formula; space group; system; method; result
Li₃AgCl₃Br; I4mm; -1% strain applied along the [110] axis; PBE+D3; "energy relative to the unstrained cell 0.261 meV/atom; uniaxial stress, positive in tension -0.424 GPa"
Ge2SSe3; C2; +1.2% biaxial strain in the (001) plane; SevenNet-0 (machine-learned potential); "energy relative to the unstrained cell 0.678 meV/atom; mean in-plane stress, positive in tension 0.313 GPa"
CdZnSi2O6; R3; +3% uniaxial strain along [1-100]; PBEsol; "energy relative to the unstrained cell 7.508 meV/atom; uniaxial stress, positive in tension 8.431 GPa"
Bi₂Sb₂Se₃Te₃; R3m; +1% strain applied along the [1-100] axis; PBE+D3(BJ); "energy relative to the unstrained cell 0.530 meV/atom; uniaxial stress, positive in tension 0.584 GPa"
LiBe2SiGe; P4/nmm; -1.5% biaxial strain in the (001) plane; MACE-MPA-0 (machine-learned potential); "energy relative to the unstrained cell 2.392 meV/atom; mean in-plane stress, positive in tension -1.830 GPa"
8H-SiC; -; -1.5% strain applied along the [11-20] axis; Tersoff (force field); "energy relative to the unstrained cell 3.290 meV/atom; uniaxial stress, positive in tension -6.785 GPa"
zinc-blende GaN; F-43m; +2.4% biaxial strain in the (001) plane, other dimensions held; PBE; "energy relative to the unstrained cell 15.52 meV/atom; mean in-plane stress, positive in tension 8.226 GPa"
InAlN2; P3m1; -1% biaxial strain in the (0001) plane; PBEsol; "energy relative to the unstrained cell 2.732 meV/atom; mean in-plane stress, positive in tension -3.283 GPa"
LaYO₃; P3m1; +1.2% strain applied along the [1-100] axis; PBE; "energy relative to the unstrained cell 0.172 meV/atom; uniaxial stress, positive in tension 0.336 GPa"
CdSn3O4; -; sheet, +2% uniaxial strain in its plane, at right angles to a shortest lattice vector, other dimensions held; MACE-MPA-0 (machine-learned potential); "energy relative to the unstrained cell 2.589 meV/atom; uniaxial stress, positive in tension 1.042 N/m"
YInN₂; P4/nmm; under biaxial strain of +1.5% in the (001) plane; PBEsol; "energy relative to the unstrained cell 4.831 meV/atom; mean in-plane stress, positive in tension 3.877 GPa"
SnGeSi₂O₈; P2/m; +3% strain applied along the [010] axis; rigid-ion Morse (force field); "energy relative to the unstrained cell 8.086 meV/atom; uniaxial stress, positive in tension 8.944 GPa"
CoAl; P213; +3.6% shear strain between [110] and [001]; EAM (force field); "energy relative to the unstrained cell 3.381 meV/atom; shear stress 2.716 GPa"
HfPtS₄; P2/m; under biaxial strain of +1.5% in the (100) plane; rVV10; "energy relative to the unstrained cell 3.854 meV/atom; mean in-plane stress, positive in tension 2.048 GPa"
Ti2GeSi3; C2; -3% biaxial strain in the (001) plane; PET-OMat-S (machine-learned potential); "energy relative to the unstrained cell 24.18 meV/atom; mean in-plane stress, positive in tension -9.410 GPa"
FeIrNi₂; Pmm2; +1.5% strain applied along the [010] axis; MACE-MPA-0 (machine-learned potential); "energy relative to the unstrained cell 1.844 meV/atom; uniaxial stress, positive in tension 3.248 GPa"
Ga₃AsP₂O₁₂; C2; under biaxial strain of +0.8% in the (100) plane; r²SCAN; "energy relative to the unstrained cell 0.449 meV/atom; mean in-plane stress, positive in tension 0.674 GPa"
hcp Al; P63/mmc; -1.6% biaxial strain in the (0001) plane; MEAM (force field); "energy relative to the unstrained cell 4.257 meV/atom; mean in-plane stress, positive in tension -2.659 GPa"
LaIr₂Si₂; P4/nmm; +2% axial strain along [001] at fixed cross-section; PBEsol; "energy relative to the unstrained cell 5.304 meV/atom; uniaxial stress, positive in tension 5.005 GPa"
CdZnS₂; P3m1; -1% strain applied along the [0001] axis; AM05; "energy relative to the unstrained cell 0.669 meV/atom; uniaxial stress, positive in tension -0.926 GPa"
β-CuCl; -; +1% strain applied along the [1-100] axis; GFN1-xTB (tight binding); "energy relative to the unstrained cell 0.232 meV/atom; uniaxial stress, positive in tension 0.365 GPa"
SnGe₃O₈; Immm; +1.6% strain applied along the [010] axis; rigid-ion Morse (force field); "energy relative to the unstrained cell 3.069 meV/atom; uniaxial stress, positive in tension 6.024 GPa"
Ge2Si; P3m1; +1.5% uniaxial strain along [11-20], other dimensions held; Tersoff (force field); "energy relative to the unstrained cell 2.489 meV/atom; uniaxial stress, positive in tension 2.426 GPa"
InGa₂Al₂N₅; R3m; +3% strain applied along the [1-100] axis; MACE-MPA-0+D3(BJ) (machine-learned potential); "energy relative to the unstrained cell 7.994 meV/atom; uniaxial stress, positive in tension 7.409 GPa"